Pb2AlNbO6 [P4/mmm, no. 123], [110] axis strained uniaxially by +2% by WC => calculated direct band gap 0.873 eV
MoSSe [P63mc, no. 186], +1.5% equibiaxial strain in (0001) by GW (G0W0@PBE) => calculated direct band gap 1.885 eV
Ba3GeSe4 [P4/mmm, no. 123] by PBEsol => calculated direct band gap 1.237 eV
HfZrSe4, sheet by HSE06@PBE => calculated direct band gap 1.397 eV